A neutral vacancy on the Sn sublattice (VSn) (site 3 of 3) in ordered Sn₀.₃₇₅Ge₀.₆₂₅ [Cm] (32-atom cell, Ge-rich growth conditions) was studied in PET-OMat-S (machine-learned potential), where its defect formation enthalpy ΔHf equals 2.24 eV.
A free-standing 2D crystal of ordered SnS₀.₅Se₁.₅ [Pmn2₁] (N = 2 layers) was studied in HSE06+D3, where its cleavage energy equals 0.22 J/m².
The (110) surface of W2Rh3Zn [P4/mmm] (7.8 Å film) was studied in HSE06 (remark: doubtful: it includes the strain energy of another functional's geometry), where its surface formation energy equals 2.83 J/m².
A neutral vacancy on the Nb sublattice (v_Nb) (site 1 of 3) in NbVC [P3m1] (36-atom supercell) was studied in r2SCAN, where its average outward relaxation of the first-neighbor shell around the defect equals 0.032 Å and its maximum change in position of a host atom equals 0.082 Å.
Within SOGGA, a neutral B-on-Al antisite in Mg3AlB8 [P6/mmm] (48-atom cell) is found to have a DOS near EF (about ±0.4 eV) of 0.203 states/eV per atom.
The (112̄0) face of Ni₂AuSn₄ [R3̄m] (4.2 Å slab) was studied in r2SCAN, where its surface formation energy equals 0.86 J/m².
Within PET-OMat-S (machine-learned potential), Fe2CoNiGe8 [Immm] is found to have a transverse acoustic velocity vT in polycrystalline form of 2.808 km/s and a Debye temperature from elastic constants of 361.8 K.
Ag substituting for Mg in Mg2GeO4 [Fd-3m] (1 in 16) was studied in PET-OMat-S (machine-learned potential), where its ΔE_sub equals 6.53 eV.
The (100) face of La₄Ag₃Sn [I4/mmm] (13.5 Å slab) was studied in LDA (remark: doubtful: it includes the strain energy of another functional's geometry), where its surface formation energy equals 0.89 J/m².
The (112̄0) face of MgCd₂Zn₂Se₅ [R3m] (8.3 Å slab) was studied in HSE06, where its E_vac − E_CBM equals 3.74 eV.
Ta₃Nb₂Mo [Cmmm] was studied in PET-OMAD-S (machine-learned potential), where its ΔEf equals -0.06 eV per atom.
Within HSE06, the (110) face of ordered Hf₀.₅Zr₀.₅O₂ [I4₁/amd] (7.1 Å slab) is found to have an ionization energy of 6.18 eV.
Within PET-OMAD-S (machine-learned potential), a neutral Te interstitial (Teᵢ) in CuHgInTe₃ [Cm] (36-atom simulation cell, with respect to the elemental phases) is found to have a defect formation enthalpy ΔHf of 1.58 eV.
The (110) face of Sc₅Ag₄Zn [P4/mmm] (4.8 Å slab) was studied in PBEsol, where its calculated energy gap equals 0.00 eV.
Within HSE06, a Ni substitutional on Cu (NiCu) in Cu₆GaO₈ [I4/mmm] (1 out of 12) is found to have a ΔE_sub of -1.67 eV.
Ta₂Pt₂AlIn [P4̄m2] was studied in HSE06, where its Debye temperature from elastic constants equals 319.9 K.